DFT results

[RPBE//r2SCAN+rVV10] OH-terminated amorphous HfO2 (6.7 OH/nm²), reaction O-H* + ZnEt2 → O-ZnEt* + C2H6 (first ligand exchange), 1.19 nm² cell (remark: r2SCAN+rVV10 missed its lab check on barriers; one patch of a glass that a learned potential made): activation barrier (from the adsorbed state) = 0.23 eV, transition-state energy (relative to the separated reactants) = 0.83 eV, reverse barrier (from the adsorbed products) = 1.64 eV, overall barrier (largest rise from any state to a later one, desorption included) = 0.83 eV